AgLiH2O2 in Pm by DFT (PBEsol) → ⟨d⟩ from the Li site to its 8 NNs 2.329 Å